Compound	Symmetry	Case	Method	Remark	Result
Cd<sub>2</sub>HgSeS<sub>2</sub>	Cmc2<sub>1</sub>, orthorhombic	substitutional In on the Cd site (InCd)	DD-RSH-CAM	-	trap level E<sub>t</sub> − E<sub>v</sub> (+/0) 1.79 eV; trap depth E<sub>c</sub> − E<sub>t</sub> (+/0) 0.01 eV
Na<sub>4</sub>P<sub>4</sub>O<sub>8</sub>N<sub>4</sub>H<sub>4</sub>·2H<sub>2</sub>O	C2/c, monoclinic	(1 0 -1) facet, H termination above H, NaO and O	r2SCAN	-	surface energy 0.40 J m-2
beta-Si<sub>3</sub>N<sub>4</sub>	-	defect pair of substitutional O on the N site and substitutional O on the N site (ON–ON)	PBE0	the host may rearrange around O_N(-1)	pairing energy (O<sub>N</sub>′ + O<sub>N</sub><sup>•</sup> -> (O<sub>N</sub>-O<sub>N</sub>)<sup>×</sup>, positive means attraction) 1.25 eV
C12H12CdCl2N2O2	P-1	C vacancy, site 2i at 0.41 0.83 0.52	DD-RSH-CAM	further charges may be stable	trap level E<sub>t</sub> − E<sub>v</sub> (+/0) 0.87 eV; trap depth E<sub>c</sub> − E<sub>t</sub> (+/0) 4.09 eV
SrMg<sub>2</sub>O<sub>3</sub> (strontium magnesium oxide)	Immm, orthorhombic	(0 0 1) facet, SrO termination above Mg, from the bulk band edges	HSE06	-	IP 4.72 eV
LiBa<sub>3</sub>Ru<sub>2</sub>O<sub>9</sub> (lithium barium ruthenium oxide)	Cmcm, orthorhombic	(0 0 1) facet, a half-occupied layer of Li termination above BaO<sub>3</sub>	r2SCAN	-	tensile surface stress τ averaged over in-plane directions 0.0 N/m
tetragonal YOF	P4/nmm	(101) surface, ending in OF over Y, from the bulk band edges	r2SCAN	-	IP 6.43 eV
LaIr<sub>2</sub>B<sub>2</sub> (lanthanum iridium boride)	Fddd, orthorhombic	(1 1 1) facet, La termination above B	r2SCAN	-	work function φ 2.59 eV